Calculated properties

Compound	Case	Method	Remark	Result
bare Ru(0001) surface	reaction [C5H7O2]* + HfCp2Me2 → Me* + [C5H7O2]Hf(C5H5)2Me* (HfCp2Me2 = bis(cyclopentadienyl)dimethylhafnium) at a full inhibitor layer of acetylacetone (enol) (bound by Hacac → C5H7O2* + ½ H2; 2.5 per nm²), less one molecule per cell,, cell footprint 1.57 nm², gas pressure set to 10 Pa	transition-state theory on optB88-vdW//r2SCAN+rVV10	not checked against measurements; from a constrained structure, not a true saddle; with estimated vibrations	log k (base 10, k in s⁻¹) for the surface reaction from the adsorbed state at 250 °C 5.5
bare W(110) surface	reaction [C8H17S]* + MoCl5 → Cl* + [C8H17S]MoCl4* at a full inhibitor layer of 1-octanethiol (bound by OctSH → C8H17S* + ½ H2; 6.1 per nm²), less one molecule per cell,, cell footprint 1.48 nm², gas pressure set to 10 Pa	transition-state theory on rev-vdW-DF2//r2SCAN+rVV10	not checked against measurements; from a constrained structure, not a true saddle; the adsorbed precursor is ionized, so this holds only at about one per cell; the top may be a constrained point on the way into the layer; with estimated vibrations	log k (base 10, k in s⁻¹) for the surface reaction from the adsorbed state at 400 °C 5.0
amorphous SiO2 with 4.1 OH per nm²	reaction O-H* + Ru(EtCp)2 → O-Ru(EtCp)* + EtCpH (Ru(EtCp)2 = bis(ethylcyclopentadienyl)ruthenium) at a full inhibitor layer of benzoic acid (bound by PhCOOH + OH* → C7H5O2* + H2O; 3.4 per nm²), 1.45 nm² cell, gas at 10 Pa	transition-state theory on rev-vdW-DF2//r2SCAN+rVV10	not checked against measurements; from a constrained structure, not a true saddle; one patch of a glass that a learned potential made; the slab has a lower form; with estimated vibrations	log k (base 10, k in s⁻¹) for the surface reaction from the adsorbed state at 250 °C -56.1
bare amorphous HfO₂ surface	reaction [C2H6N]* + Ru(tmm)(CO)3 → [C2H6N]Ru(tmm)(CO)2* + CO (Ru(tmm)(CO)3 = tricarbonyl(trimethylenemethane)ruthenium) at a full inhibitor layer of (dimethylamino)trimethylsilane (bound by SiMe3(NMe2) → SiC3H9* + C2H6N*; 0.8 per nm²), cell footprint 1.19 nm², gas pressure set to 10 Pa	transition-state theory on ωB97M-V//r2SCAN+rVV10	not checked against measurements; an unconfirmed saddle; one patch of a glass that a learned potential made; with estimated vibrations	log k (base 10, k in s⁻¹) for the surface reaction from the adsorbed state at 250 °C -7.9
bare TiN(100)	reaction CCTBA → Co2(CO)6* + C6H10* (CCTBA = dicobalt hexacarbonyl tert-butylacetylene) at a full inhibitor layer of aniline (bound by aniline → C6H6N* + ½ H2; 4.5 per nm²), less one molecule per cell,, 1.78 nm² cell, gas at 10 Pa	transition-state theory on optB88-vdW//r2SCAN+rVV10	not checked against measurements; from a constrained structure, not a true saddle; its electronic state is in doubt; the inhibitors move aside, over an unknown barrier; with estimated vibrations	log k (base 10, k in s⁻¹) for the surface reaction from the adsorbed state at 250 °C -38.7
bare Cu(100) surface	reaction MoCl5 → MoCl4* + Cl* at a full inhibitor layer of butanethiol (bound by BuSH → C4H9S* + ½ H2; 5.9 per nm²), cell footprint 1.01 nm², gas pressure set to 10 Pa	transition-state theory on rev-vdW-DF2//r2SCAN+rVV10	not checked against measurements; an unconfirmed saddle; each molecule is taken to wait as the bound ion; the adsorbed precursor is ionized, so this holds only at about one per cell; with estimated vibrations	log k (base 10, k in s⁻¹) for the surface reaction from the adsorbed state at 400 °C -4.1
a-Si₃N₄ with 4.3 NH₂/nm² and 4.3 NH/nm²	reaction [C7H5O2]* + Hf(NMe2)4 → NMe2* + [C7H5O2]Hf(NMe2)3 (Hf(NMe2)4 = tetrakis(dimethylamido)hafnium) at a full inhibitor layer of benzoic acid (bound by PhCOOH + NH2* → C7H5O2* + NH3; 4.3 per nm²), less one molecule per cell,, cell footprint 1.16 nm², gas pressure set to 10 Pa	transition-state theory on optB88-vdW//r2SCAN+rVV10	not checked against measurements; from a constrained structure, not a true saddle; its edge-sharing tetrahedra may be unusually reactive; one patch of a glass that a learned potential made; the slab has a lower form; with estimated vibrations	log k (base 10, k in s⁻¹) for the surface reaction from the adsorbed state at 250 °C -34.6